DFT results

Q: What does r²SCAN give for Au2Ni2La3 (C2/m)?
A: The shear modulus G is 18.6 GPa, the Young's modulus is 51.3 GPa, the Poisson ratio is 0.38, the ρ is 9.19 g/cm³, the hydrostatic bulk modulus is 72.1 GPa and the universal anisotropy index A^U is 0.55.

Task: estimate the r²SCAN result for Mn2SrSi2 (I4/mmm).
Answer: shear modulus G 60.3 GPa, Young's modulus 139 GPa, Poisson ratio 0.16, ρ 4.43 g/cm³, hydrostatic bulk modulus 67.3 GPa and universal anisotropy index A^U 0.11

Task: estimate the r²SCAN result for Mn17S18 (R-3m).
Answer: shear modulus G 25.8 GPa, Young's modulus 69.3 GPa, Poisson ratio 0.34, ρ 4.18 g/cm³, hydrostatic bulk modulus 73.1 GPa and universal anisotropy index A^U 1.5

Task: estimate the r²SCAN result for Ga5Mg6N (R-3c).
Answer: shear modulus G 22.7 GPa, Young's modulus 60.5 GPa, Poisson ratio 0.33, ρ 3.93 g/cm³, hydrostatic bulk modulus 60.4 GPa and universal anisotropy index A^U 1.6

Q: What does r²SCAN+U give for elpasolite FeKCs2F6?
A: The shear modulus G is 19.9 GPa, the Young's modulus is 51.1 GPa, the Poisson ratio is 0.29, the ρ is 4.26 g/cm³, the hydrostatic bulk modulus is 40.0 GPa and the universal anisotropy index A^U is 0.44.

Task: estimate the r²SCAN result for Cr2MnGeS6 (R3).
Answer: shear modulus G 51.6 GPa, Young's modulus 130 GPa, Poisson ratio 0.26, ρ 3.97 g/cm³, hydrostatic bulk modulus 91.6 GPa and universal anisotropy index A^U 0.16

Task: estimate the r²SCAN+rVV10 result for LaTeCl (Pnma).
Answer: shear modulus G 31.1 GPa, Young's modulus 80.0 GPa, Poisson ratio 0.28, ρ 5.92 g/cm³, hydrostatic bulk modulus 61.9 GPa and universal anisotropy index A^U 0.23

Task: estimate the r²SCAN result for Pd3Se8 (R-3).
Answer: shear modulus G 12.8 GPa, Young's modulus 35.8 GPa, Poisson ratio 0.40, ρ 6.67 g/cm³, hydrostatic bulk modulus 61.8 GPa and universal anisotropy index A^U 3.8

Task: estimate the r²SCAN+U result for double perovskite MoErSr2O6.
Answer: shear modulus G 72.1 GPa, Young's modulus 186 GPa, Poisson ratio 0.29, ρ 6.46 g/cm³, hydrostatic bulk modulus 149 GPa and universal anisotropy index A^U 0.21

Q: What does r²SCAN+rVV10 give for CeTlSe2 (R-3m)?
A: The shear modulus G is 21.9 GPa, the Young's modulus is 55.8 GPa, the Poisson ratio is 0.28, the ρ is 6.73 g/cm³, the hydrostatic bulk modulus is 41.4 GPa and the universal anisotropy index A^U is 1.0.

Q: What does r²SCAN give for Ga2ScLa2 (C2/m)?
A: The shear modulus G is 25.7 GPa, the Young's modulus is 65.8 GPa, the Poisson ratio is 0.28, the ρ is 5.60 g/cm³, the hydrostatic bulk modulus is 48.1 GPa and the universal anisotropy index A^U is 1.6.

Q: What does r²SCAN give for GaZn2Rh4V (P4/mmm)?
A: The shear modulus G is 82.4 GPa, the Young's modulus is 220 GPa, the Poisson ratio is 0.33, the ρ is 10.3 g/cm³, the hydrostatic bulk modulus is 220 GPa and the universal anisotropy index A^U is 0.51.

Task: estimate the r²SCAN result for monoclinic ZrLi2O3 (C2/c).
Answer: shear modulus G 59.0 GPa, Young's modulus 150 GPa, Poisson ratio 0.27, ρ 4.19 g/cm³, hydrostatic bulk modulus 95.3 GPa and universal anisotropy index A^U 2.4
Experiment gives it a density of 4150 kg/m³ (298 K, theoretical density).

Task: estimate the r²SCAN result for K2B6H6 (Fm-3m).
Answer: shear modulus G 9.2 GPa, Young's modulus 23.5 GPa, Poisson ratio 0.28, ρ 1.46 g/cm³, hydrostatic bulk modulus 18.0 GPa and universal anisotropy index A^U 0.15

Q: What does r²SCAN+rVV10 give for YPS4 (P-1)?
A: The shear modulus G is 12.3 GPa, the Young's modulus is 31.2 GPa, the Poisson ratio is 0.27, the ρ is 2.91 g/cm³, the hydrostatic bulk modulus is 19.5 GPa and the universal anisotropy index A^U is 2.8.

Q: What does r²SCAN give for Ga2CoTa6 (P-62m)?
A: The shear modulus G is 101 GPa, the Young's modulus is 262 GPa, the Poisson ratio is 0.29, the ρ is 14.4 g/cm³, the hydrostatic bulk modulus is 210 GPa and the universal anisotropy index A^U is 0.22.

Task: estimate the r²SCAN result for B2 MgAg (Pm-3m).
Answer: shear modulus G 32.2 GPa, Young's modulus 83.9 GPa, Poisson ratio 0.30, ρ 6.09 g/cm³, hydrostatic bulk modulus 70.8 GPa and universal anisotropy index A^U 2.5
When it is measured, the density is 6.07 g/cm³ (beta', single crystal, 200 K) and the bulk modulus is 65.5 GPa (beta', single crystal, 300 K, from single-crystal elastic constants).

Task: estimate the r²SCAN result for AlFe2Zr2 (Cmmm).
Answer: shear modulus G 55.2 GPa, Young's modulus 143 GPa, Poisson ratio 0.30, ρ 6.23 g/cm³, hydrostatic bulk modulus 118 GPa and universal anisotropy index A^U 1.5

Q: What does r²SCAN give for Ba2AgP2O8 (C2/m)?
A: The shear modulus G is 24.3 GPa, the Young's modulus is 64.4 GPa, the Poisson ratio is 0.33, the ρ is 4.38 g/cm³, the hydrostatic bulk modulus is 61.8 GPa and the universal anisotropy index A^U is 1.3.

Q: What does r²SCAN give for MnNbB3 (Cmcm)?
A: The shear modulus G is 216 GPa, the Young's modulus is 506 GPa, the Poisson ratio is 0.17, the ρ is 6.67 g/cm³, the hydrostatic bulk modulus is 256 GPa and the universal anisotropy index A^U is 0.08.

Q: What does r²SCAN+rVV10 give for Y2SeS2 (Immm)?
A: The shear modulus G is 28.1 GPa, the Young's modulus is 72.2 GPa, the Poisson ratio is 0.29, the ρ is 3.91 g/cm³, the hydrostatic bulk modulus is 53.1 GPa and the universal anisotropy index A^U is 2.0.

Q: What does r²SCAN give for ScPtBiO6 (P42nm)?
A: The shear modulus G is 77.1 GPa, the Young's modulus is 203 GPa, the Poisson ratio is 0.32, the ρ is 8.21 g/cm³, the hydrostatic bulk modulus is 185 GPa and the universal anisotropy index A^U is 3.0.

Task: estimate the r²SCAN result for CdZn3O4 (P3m1).
Answer: shear modulus G 31.3 GPa, Young's modulus 87.1 GPa, Poisson ratio 0.39, ρ 6.04 g/cm³, hydrostatic bulk modulus 133 GPa and universal anisotropy index A^U 0.46

Task: estimate the r²SCAN+U result for V2O3F3 (P1).
Answer: shear modulus G 48.4 GPa, Young's modulus 98.0 GPa, Poisson ratio 0.01, ρ 3.48 g/cm³, hydrostatic bulk modulus 26.8 GPa and universal anisotropy index A^U 1.8